formula; space group; functional; minimum distance from Ir to its nearest neighbors [Å]; longest Ir–neighbour distance in the first coordination sphere [Å]
monoclinic RuIr2Co; C2/m; DFT-PBE; 2.645; 2.698